First-principles data

Q: What does HSE06 give for RbTlIn2ICl3 (space group No. 6)?
A: The formation energy is -1.1 eV per atom.

Task: estimate the MACE-MPA-0 (machine-learned potential) result for Sr3SiO (space group No. 74).
Answer: formation energy -1.4 eV per atom

Q: What does PBEsol give for TiTaWAl (space group No. 216)?
A: The formation energy is -0.2 eV per atom.

Task: estimate the HSE06 result for Rh2Pd (space group I4/mmm) (remark: doubtful: it includes the strain energy of another functional's geometry).
Answer: formation energy 0.1 eV per atom

Task: estimate the PET-MAD-S 1.6 (machine-learned potential) result for Cu8GaAl2 (space group P-1).
Answer: formation energy -0.1 eV per atom

Task: estimate the r²SCAN+SOC result for Ga4AlP3Sb2 (space group No. 8) (remark: doubtful: it includes the strain energy of another functional's geometry).
Answer: formation energy -0.4 eV per atom

Q: What does PBEsol give for Ag3CuIn3 (space group No. 194)?
A: The formation energy is 0.0 eV per atom.

Task: estimate the HSE06 result for MoWNi8 (space group No. 10) (remark: doubtful: the cell isn't fully relaxed).
Answer: formation energy 0.1 eV per atom

Q: What does r²SCAN+D3(BJ) give for HfSSe (space group Cm)?
A: The formation energy is -1.7 eV per atom.

Task: estimate the MS1 result for La3LuAl4O12 (space group No. 229) (remark: doubtful: it includes the strain energy of another functional's geometry).
Answer: formation energy -3.4 eV per atom

Q: What does r²SCAN+D3(BJ) give for TaNb2Se6H3 (space group No. 8)?
A: The formation energy is -0.9 eV per atom.

Q: What does r2SCAN give for KLi7O4 (space group No. 215)?
A: The formation energy is -1.7 eV per atom.

Task: estimate the PBEsol result for Pd3RhNi4As2P2 (space group No. 107).
Answer: formation energy -0.5 eV per atom

Q: What does SevenNet-0 (machine-learned potential) give for CrMoAg6S8 (space group No. 38)?
A: The formation energy is -0.2 eV per atom.

Q: What does HSE06 give for Ag2HgSI2 (space group No. 36) (remark: doubtful: it includes the strain energy of another functional's geometry)?
A: The formation energy is -0.4 eV per atom.

Task: estimate the vdW-DF-cx result for Pd5AuCu2 (space group No. 139) (remark: doubtful: it includes the strain energy of another functional's geometry).
Answer: formation energy 0.0 eV per atom

Q: What does PBEsol give for Ba2PtPd (space group No. 11)?
A: The formation energy is -0.6 eV per atom.

Q: What does HSE06 give for Co5PdHfGe4 (space group No. 38)?
A: The formation energy is -0.1 eV per atom.

Q: What does HSE06 give for UNi3Pt2 (space group No. 44) (remark: doubtful: it includes the strain energy of another functional's geometry)?
A: The formation energy is -0.4 eV per atom.

Q: What does PBEsol give for MnNi3 (space group No. 139) (remark: not the ground state)?
A: The formation energy is 0.0 eV per atom.

Task: estimate the PBEsol result for ZrSnGe2Si4O16 (space group No. 8).
Answer: formation energy -2.4 eV per atom

Q: What does HSE06 give for InSn2 (space group No. 139) (remark: doubtful: it includes the strain energy of another functional's geometry)?
A: The formation energy is 0.1 eV per atom.

Task: estimate the PET-OMAD-S (machine-learned potential) result for K3Na2I5 (space group Immm).
Answer: formation energy -1.5 eV per atom

Q: What does PET-OMAD-S (machine-learned potential) give for ZrCd (space group P4/nmm)?
A: The formation energy is -0.2 eV per atom.

Q: What does WC give for MgAgO2 (space group Cmmm) (remark: doubtful: it includes the strain energy of another functional's geometry)?
A: The formation energy is -1.4 eV per atom.

Q: What does MACE-MPA-0+D3(BJ) (machine-learned potential) give for a 2D slab of HfZrS2Te2 (space group No. 10) (1 layer)?
A: The formation energy is -1.1 eV per atom.

Q: What does PBEsol give for NbVN2 (space group No. 44)?
A: The formation energy is -1.3 eV per atom.

Task: estimate the PBEsol result for MnCo3Al4 (space group P4/mmm).
Answer: formation energy -0.5 eV per atom

Q: What does r²SCAN+rVV10 give for Cs6BiSbTe6 (space group No. 160) (remark: doubtful: it includes the strain energy of another functional's geometry)?
A: The formation energy is -0.9 eV per atom.

Task: estimate the PBEsol result for Pd8Ga6SnGe (space group No. 146).
Answer: formation energy -0.6 eV per atom

Q: What does HSE06 give for ZnAl (space group No. 129) (remark: doubtful: it includes the strain energy of another functional's geometry)?
A: The formation energy is 0.0 eV per atom.

Task: estimate the HSE06 result for Co2Pd2Ni (space group No. 107) (remark: doubtful: it includes the strain energy of another functional's geometry).
Answer: formation energy -0.1 eV per atom